DFT results

| Compound | Space group | Case | Functional | Remark | Result |
|---|---|---|---|---|---|
| rutile-type TiO2 with 1 substitutional Er on the Ti sublattice and 1 interstitial H per 8-formula-unit cell | - | lowest-energy ordering found, stress-free lattice, symmetry P1, ideal rutile axes chosen so that a ≤ b, single domain, mechanically clamped response at 0 K | DFT (LDA) | the same calculation in r2SCAN+rVV10 missed its lab check; undoped rutile TiO2 comes out much too soft | εr along c between E = −1 and +1 MV/cm 77.7; induced dipole moment per unit volume at 1 MV/cm along +c or −c, whichever is dielectrically stiffer 6.69 μC cm⁻²; electrostatic energy density stored under a c-axis field of 1 MV/cm in the stiffer sense 3.31 J/cm³; ΔPc at 1 MV/cm (E ∥ c, softer sense) 6.90 μC cm⁻²; capacitive energy density at a c-axis field of 1 MV/cm (dielectrically softer polarity) 3.45 J/cm³ |
| one Li adatom on unsupported graphene with a hexagonal hexavacancy, one whole carbon ring taken out | - | - | rev-vdW-DF2 on r²SCAN+rVV10 geometries | the same calculation in r2SCAN+rVV10 missed its lab check | binding energy at the most stable site, relative to the free atom (positive = bound) 3.92 eV; energy of the lowest-energy site referenced to the adatom on the pristine sheet -2.61 eV |
| Mo_5/SiO2(101) (α-cristobalite, 4.9 Si-CH3 nm⁻²) | - | lowest-energy geometry found, no chemical reaction with the support | rev-vdW-DF2 | the same calculation in r2SCAN+rVV10 missed its lab check; rests on an intact structure that is metastable against reacting with the surface | energy gain per atom on clustering of isolated adatoms (positive if clustering is favourable) 3.25 eV; reaction energy for cluster(N) → cluster(N−1) + isolated adatom, all adsorbed 4.45 eV; energy required to break up into separate 3- and 2-atom clusters on the surface 4.81 eV |
| gallium nitride | P6_3mc | (10-10) IDB*, hole concentration 10×10²⁰ cm⁻³ | DFT-r2SCAN | not checked against measurements | fault energy per unit area 323 mJ/m² |